DFT results

SCAN+rVV10 run on GaB4NP4 (space group R3m) finished: density of states within about 0.2 eV of the Fermi energy = 0.111 states/eV per atom
DFT-r2SCAN run on ZrCoAs (space group P4/nmm) finished: density of states within about 0.2 eV of the Fermi energy = 0.718 states/eV per atom
PBEsol+U+SOC run on Ba2UCuO6 (space group Fm-3m) finished: density of states within about 0.2 eV of the Fermi energy = 0.753 states/eV per atom
DFT-r2SCAN run on SrMoFeP2 (space group I-4m2) finished: density of states within about 0.2 eV of the Fermi energy = 0.384 states/eV per atom, spin polarization near E_F = -19.48 %, VRH shear modulus G = 37.35 GPa, isotropic Young's modulus in the Voigt–Reuss–Hill (VRH) scheme = 98.11 GPa, C11 = 148.0 GPa, C12 = 84.29 GPa